First-principles data

tetragonal ZnY₂Sb₄ (I-4m2)
functional: DFT (r2SCAN)
magnetic moment: 0.0 μB per atom